Computed values

RS-DDH run on NbSr₃LiO₆ (R3̄c), platinum substituting for lithium (Pt_Li), 1 in 4 finished: theoretical widest gap near the Fermi level = 3.190 eV, theoretical gap between filled and empty levels = 3.190 eV, net spin moment of the cell = 1 μB, largest spin moment on one atom = 0.681 μB
hybrid DFT (HSE06) run on Zn₃Pd (I4/mmm), (100)-oriented surface, 9.4 Å film finished: theoretical band gap = 0.00 eV
TPSSh run on InBaLiCl₆ (P312), selenium substituting for chlorine (Se_Cl), 5.56% Se finished: theoretical widest gap near the Fermi level = 1.770 eV, theoretical gap between filled and empty levels = 1.725 eV, net spin moment of the cell = 1 μB, largest spin moment on one atom = 0.538 μB
EV93 run on MoFeLiO₄Cl (P2₁/m), silver substituting for iron (Ag_Fe), 1 in 4 finished: net spin moment of the cell = 13 μB, largest spin moment on one atom = 3.783 μB
DFT (r2SCAN) run on AlFe₅Mn₂ (I4/mmm), (100)-oriented surface, 3.9 Å film finished: magnetic moment = 2.72 μB/atom
vdW-DF2 run on NiAs-type PtSn (P63/mmc), Zn substituting for Sn, 1 in 24 finished: density of states within about 0.4 eV of the Fermi level = 0.464 states/eV per atom
DFT (PBEsol) run on Cu₂Y₃Mg₄ (C2/m) finished: volume = 23.0 Å³/atom
hybrid DFT (HSE06) run on ZnPt₂Rh, slab model of the (100) surface, about 8 Å thick ({110} on the underlying tetragonal axes) (remark: doubtful) finished: work function = 5.10 eV
hybrid DFT (HSE06) run on InCuAgPd₂ (R3m) finished: theoretical band gap = 0.00 eV
HISS run on Al₂PAs (I4̄2d), (110)-oriented surface, 9.8 Å film finished: theoretical smallest direct gap = 2.202 eV
r2SCAN+D3(BJ)-ATM+SOC run on Zn₄PtHf₅ (P4/mmm), (101)-oriented surface, 6.5 Å film finished: work function = 4.12 eV
r2SCAN+rVV10 run on Ru₃Ca₂O₈ (P1) finished: theoretical widest gap near the Fermi level = 0.224 eV, theoretical gap between filled and empty levels = 0.224 eV
hybrid DFT (HSE06) run on Al₂GdSi₂ (P3̄m1), (112̄0)-oriented surface, 6.3 Å film (remark: doubtful: it includes the strain energy of another functional's geometry) finished: surface energy = 1.13 J/m2
SevenNet-l3i5 (machine-learned potential) run on ScSbSe₃, lead substituting for antimony (Pb_Sb) in a sheet, 1 in 4 finished: substitution energy = -0.41 eV
r2SCAN+SOC run on Au₂YMg (Fm3̄m), cadmium substituting for magnesium (Cd_Mg), 1 in 8 finished: density of states within about 0.4 eV of the Fermi level = 0.465 states/eV per atom
r2SCAN-L run on ZnBaGe, slab model of the (112̄0) surface, about 9 Å thick, with Sr for the outermost Ba finished: ionization potential = 3.54 eV
DFT (r2SCAN) run on InGa3AsBiSb2 (Fmm2) finished: density of states within about 0.4 eV of the Fermi level = 0.056 states/eV per atom, energy of mixing from InGa3AsSb3 and InGa3AsBi3 in the Pmm2 structure = 3.344 meV/atom
GFN1-xTB (tight binding) run on MoWNbS₆ (P3m1), neutral sulfur self-interstitial (Sᵢ), 36-atom cell (remark: doubtful: it relaxed to a cell whose proportions differ from the given one's by over 8%) finished: density of states within about 0.4 eV of the Fermi level = 0.418 states/eV per atom
DFT (PBEsol) run on Ta3Si5C8 (P3m1), Ge substituting for C (site 3 of 8), 3.12% Ge finished: density of states within about 0.4 eV of the Fermi level = 0.293 states/eV per atom
hybrid DFT (HSE06) run on VTaMo2O10 (P4mm), W substituting for Mo, 1 in 4 (remark: doubtful: the cells may differ in a second way, such as a distortion that only some of them made, so their differences needn't come from the stated change) finished: net spin moment of the cell = 3.876 μB, largest spin moment on one atom = 0.859 μB
hybrid DFT (HSE06) run on MgRb₃H₅ (I4/mcm) finished: lattice constant a = 7.937 Å, lattice constant c = 12.32 Å
DFT (r2SCAN) run on Al₁₂Mo (Im3̄) (remark: doubtful) finished: density of states within about 0.4 eV of the Fermi level = 0.297 states/eV per atom
TASK run on PdAsO₄ (I4₁md) finished: density of states within about 0.4 eV of the Fermi level = 0.323 states/eV per atom
hybrid DFT (HSE06) run on Mg5ZnGa4 (P4/mmm), (110) surface, 9.3 Å film finished: theoretical band gap = 0.00 eV